1. K2CuFeCl6 (Fm-3m): r²SCAN+U total magnetic moment per atom 0.0 Bohr magnetons per atom
2. Y8IrIn3 (P63mc): r2SCAN total magnetic moment per atom 0.0 Bohr magnetons per atom
3. La2MgRh3Ge4 (P-4m2): r2SCAN DOS at EF 0.59 per eV per atom
4. Cd1 Lu1 Rb1 Se3 (No. 63): r²SCAN+rVV10 average atomic basin volume of rubidium from Bader analysis 28.3 Å3, average atomic basin volume of lutetium from Bader analysis 14.8 Å3, average atomic basin volume of cadmium from Bader analysis 19.5 Å3, average atomic basin volume of selenium from Bader analysis 36.4 Å3
5. F1 La1 Se2 (No. 12): r2SCAN effective electron mass at 15° to the a direction 0.21 mₑ, electron effective mass along a direction 15° from the reciprocal axis c* 0.47 mₑ, b-axis electron effective mass 0.65 mₑ
6. Cs1 Er1 S4 Si1 (No. 19): r²SCAN+rVV10 shifted to the HSE06 gap index of refraction for a-polarized light (589 nm) 2.25, refractive index along the b axis at 589 nm 2.21, refractive index for 589 nm light polarised parallel to the c-axis 2.17
7. BiCuHfS4 (Imma): r2SCAN bulk modulus 70 GPa
8. Ge3 Ru2 Tb3 (No. 63): r2SCAN closest Ru–Ge contact distance 2.44 Å, closest Tb–Ge contact distance 2.94 Å
9. MnRu (Pm-3m): r2SCAN enthalpy of formation -0.1 eV atom⁻¹
10. Nb2 Si2 Ti1 (No. 127): r2SCAN ε″ (interband, 0.5 eV) 54, ε″ (interband, 0.75 eV) 47, ε″ (interband, 1 eV) 42, ε″ (interband, 1.25 eV) 39, ε″ (interband, 1.5 eV) 30, ε″ (interband, 2 eV) 21
11. I6 In2 Nd1 Rb1 (No. 146): r²SCAN+rVV10 enthalpy of formation -1.2 eV atom⁻¹
12. As2 Ca1 Co1 O7 (No. 14): r²SCAN+U largest sphere-integrated spin magnetic moment 2.58 μB, energy of the most stable non-altermagnetic spin configuration with respect to the most stable altermagnetic one -0.8 meV per magnetic atom
13. Mo2 O11 P3 (No. 5): HSE06 calculated min. direct gap 1.38 eV
14. Ba6 Nd2 O17 Ti4 (No. 194): r2SCAN effective mass of electrons 5.30 mₑ
15. Sr2H3Br (P-3m1): HSE06 calculated min. direct gap 3.06 eV, calculated energy gap including spin-orbit interaction 3.03 eV
16. Nb2 Ru1 V1 (No. 123): r2SCAN volume per atom 16 Å3/atom
17. Ag1 La2 Rh1 (No. 11): r2SCAN ρλ along the worst axis 23.6 ×10⁻¹⁶ Ω m²
18. KDy2Cl7 (P21/c): r²SCAN+rVV10 n-type DOS effective mass 2.0 mₑ, Nc at room temperature 7e+19 cm⁻³, spacing of the two lowest CBs 0.00 eV, effective mass (holes) 6.1 mₑ, valence band DOS mass 5.8 mₑ, effective density of states for holes at room temperature 3.5e+20 cm⁻³
19. Y5PSe5 (C2/m): r²SCAN+rVV10 ε″ (interband, 0.5 eV) 1.1, ε″ (interband, 0.75 eV) 1.2, ε″ (interband, 1 eV) 6.8, ε″ (interband, 1.25 eV) 5.1, ε″ (interband, 1.5 eV) 2.4, ε″ (interband, 2 eV) 0.91
20. Ca1 Ga8 Ni4 (No. 139): r2SCAN ε″ (interband, 3 eV) 19, ε″ (interband, 5 eV) 11
21. Ga1 N2 Sc4 Sn1 (No. 187): r2SCAN calculated energy gap including spin-orbit interaction 0.00 eV
22. Au2 Ba2 Bi1 (No. 71): r²SCAN+rVV10 reflectivity for light of wavelength 450 nm 52 %, reflectivity for light of wavelength 550 nm 50 %, reflectivity for light of wavelength 633 nm 47 %, reflectivity for light of wavelength 650 nm 48 %
23. Ge1 In2 Te4 Y1 (No. 10): r²SCAN+rVV10 Y 4d PDOS at EF (states/eV/Y atom) 0.38, In 5s PDOS at EF (states/eV/In atom) 0.48, In 5p PDOS at EF (states/eV/In atom) 0.046, Ge 4s PDOS at EF (states/eV/Ge atom) 0.058, Ge 4p PDOS at EF (states/eV/Ge atom) 0.18, Te 5s PDOS at EF (states/eV/Te atom) 0.021
24. Ca2 Mg1 Rh4 Sb3 (No. 115): r2SCAN ρλ along the worst axis 25.7 ×10⁻¹⁶ Ω m²